PBEsol ΔSCF on r²SCAN geometries run on baddeleyite (zirconium(IV) oxide), Hf_Zr defect, charge 0, atom: Zr with 7 O at 2.05 to 2.28 Å, 3.9 Å from the defect (remark: such values missed their lab check, which had only other elements) finished: Zr 3d core-electron binding energy shift (ΔCEBE) relative to the pristine lattice = -0.01 eV
HSE06 ΔSCF run on amorphous Al2O3 capped with amorphous ZrO2, Zr atom (bonded to 7 O at 2.05 to 2.39 Å; 4.7 Å into the amorphous ZrO2 from the interface) in a stack (remark: atoms' shifts narrowly missed their lab check; one small model of the interface) finished: ΔBE(Zr 3d) vs. the amorphous ZrO2 interior mean = 0.17 eV
r²SCAN ΔSCF on HSE06 geometries run on orthorhombic Hf0.5Zr0.5O2(100) film on an amorphous SiO2 substrate, Zr atom (bonded to 6 O at 2.01 to 2.36 Å; 2.2 Å from the defect's centre; 3.7 Å into the orthorhombic Hf0.5Zr0.5O2 from the interface) at an O vacancy (charge 0; 1.8 Å into the orthorhombic Hf0.5Zr0.5O2 from the interface) in a stack (remark: atoms' shifts narrowly missed their lab check; one small model of the interface; the alloy is an ordered stand-in) finished: core-level Zr 3d binding-energy shift (relative to the mean line inside the orthorhombic Hf0.5Zr0.5O2 without the defect) = -1.09 eV
HSE06 ΔSCF on r²SCAN geometries run on HfZrO4 (Pc), Y on Hf's site next to a vacancy of O, polar orthorhombic phase, Hf and Zr in alternate (001) planes, charge +1, on the O site with 2 Hf at 2.04 to 2.13 Å and 1 Zr at 2.17 Å, atom: Zr with 6 O at 2.01 to 2.18 Å, 2.4 Å from the defect (remark: such values missed their lab check, which had only other elements) finished: Zr 3d core-electron binding energy shift (ΔCEBE) relative to the pristine lattice = 0.19 eV
HSE06 ΔSCF run on amorphous SiO2 capped with amorphous ZrO2, Zr atom (bonded to 7 O at 2.04 to 2.36 Å; 0.3 Å into the amorphous ZrO2 from the interface) in a stack (remark: atoms' shifts narrowly missed their lab check; one small model of the interface) finished: ΔBE(Zr 3d) vs. the amorphous ZrO2 interior mean = 0.77 eV